DFT results

1. CsZnGaF6 in P312: SCAN+rVV10 volume 17.1 Å³/atom
2. Fr$_2$Rb$_2$CuAg$_3$Te$_4$ in #8: PET-MAD-S 1.6 (machine-learned potential) transverse speed of sound in a polycrystal 1.469 km/s, elastic Debye temperature 147.5 K
3. LiO$_8$ in #5, biaxially strained by -2.4% in the (001) plane: HSEsol (remark: doubtful: the k-mesh, or the interpolation on it, may be too coarse) density of states within about 0.2 eV of the Fermi level 0.180 states/eV per atom
4. HfSSe in #156, at 8 GPa: GW (G₀W₀@r2SCAN) calculated band gap 0.72 eV
5. Sb$_3$GaS$_4$Te$_2$ in #8, in the unit cell of In$_3$GaS$_4$Te$_2$: GGA-PBEsol (remark: without LO-TO splitting) highest zone-center phonon frequency 352 cm-1
6. SrThCl$_6$ in #148: r²SCAN volume 32.8 Å³/atom
7. InAl$_3$B$_2$Sb$_6$ in #156: GGA-PBEsol lowest optical phonon at the zone centre (negative if imaginary) 27.41 cm⁻¹
8. BeLi$_2$SnS$_4$ in #82: PET-OMat-S (machine-learned potential) bulk modulus 43 GPa
9. LiTaRuSi in #216: HSE calculated band gap 1.15 eV
10. CaInCrF$_6$ in #149, in the unit cell of CaInVF$_6$: PBEsol+DMFT largest lasting moment of a d shell in the paramagnet 2.938 μB, largest instantaneous moment of a d shell 3.019 μB
11. Ba$_2$CaSnSe$_4$ in #10: PET-MAD-S 1.6 (machine-learned potential) shear modulus (Hill average) 27.12 GPa, Young's modulus (Hill average) 67.56 GPa, Poisson's ratio (Hill average) 0.246, longitudinal speed of sound in a polycrystal 4.030 km/s, transverse speed of sound in a polycrystal 2.340 km/s, elastic Debye temperature 245.0 K
12. chalcopyrite CuGaS2 in I-42d, -2% uniaxial strain along [110]: HSE lattice constant a 5.310 Å, lattice constant c 10.66 Å, density 4.363 g/cm³, mean distance to the nearest neighbour 2.292 Å, shortest distance from Ga to its first shell of neighbours 2.286 Å, longest distance from Ga to its first shell of neighbours 2.292 Å; vs measured: unstrained CuGaS2 (chalcopyrite, I-42d): a = 5.36, c = 10.49 Å (298 K); unstrained CuGaS2 (gallite, I-42d): density 4.35 g/cm³ (calculated from X-ray cell)
13. K$_6$OPo$_2$ in #164: rev-vdW-DF2 (remark: doubtful: it includes the strain energy of another functional's geometry) formation energy -1.04 eV/atom
14. RbLaAu$_2$Br$_6$ in #146, in the unit cell of RbLaIn$_2$Br$_6$: HSE calculated smallest direct gap 3.047 eV
15. Ag$_2$TeCl$_6$ in #148: HSE12 calculated band gap 3.77 eV
16. BaYPd$_2$Al$_4$ in #38: r²SCAN electron-phonon coupling constant λ 0.589, electrons' mean free path at 300 K 4.306 nm
17. ScLa2Al2 in Cmmm: HSE density of states within about 0.2 eV of the Fermi level 0.648 states/eV per atom
18. RbPbI$_3$ in #140: GGA-PBEsol volume 45.9 Å³/atom
19. In$_3$Al$_2$P$_3$As$_2$ in #44, in the unit cell of In$_3$Ga$_2$P$_3$As$_2$: r²SCAN mean distance to the nearest neighbour 2.481 Å, mean distance from the Al site to its 4 nearest neighbours 2.437 Å
20. LaYSiSe in R3m: GGA-PBEsol elastic Debye temperature 286.6 K
21. TiMo5Ge2 in P-4m2: MS-B86bl volume 15.0 Å³/atom
22. PtCu in Pm-3m: r²SCAN density of states within about 0.2 eV of the Fermi level 1.202 states/eV per atom, mean Fermi velocity 3.036 10⁵ m/s
23. Sr$_2$SnO$_4$ in #64, biaxially strained by -3% in the (100) plane: HSE volume 14.3 Å³/atom
24. Sn$_3$H$_{12}$GaN in #160: HSE06+BSE binding energy of the lowest direct exciton 1.151 eV, energy of the lowest bright exciton 3.808 eV, refractive index at 589 nm with excitons 1.943
25. Nb$_2$W$_2$CN$_3$ in #25: r2SCAN+SOC density of states within about 0.2 eV of the Fermi level 0.282 states/eV per atom
26. TiPt$_4$Al in #65, biaxially strained by +1% in the (001) plane: EAM (force field) (remark: doubtful: it relaxed to a cell whose proportions differ from the given one's by over 8%) volume 15.5 Å³/atom
27. MnFeF$_6$ in #148: PET-OMat-S (machine-learned potential) (remark: not the ground state) volume 13.5 Å³/atom
28. TiNbGe in #129: r²SCAN phonon-limited resistivity at 300 K 21.6 μΩ cm
29. ZrZn$_2$Ga in #225: GGA-PBEsol lowest optical phonon at the zone centre (negative if imaginary) 123.9 cm⁻¹
30. Mg$_4$SSe$_3$ in #221, at 6 GPa: GGA-PBEsol lowest optical phonon at the zone centre (negative if imaginary) 78.30 cm⁻¹, mean lattice thermal conductivity at 300 K 15.99 W/(m K), mean lattice thermal conductivity at 300 K with a single isotope of each element 16.59 W/(m K)
31. Zn$_2$STe in #160: GGA-PBEsol lowest optical phonon at the zone centre (negative if imaginary) 35.06 cm⁻¹
32. Be$_2$SnSiP$_4$ in #82: GGA-PBEsol hole mass (harmonic mean over directions) 0.258 m_e, shear modulus (Hill average) 58.55 GPa, Young's modulus (Hill average) 143.4 GPa, elastic constant C11 145.1 GPa, elastic constant C12 58.24 GPa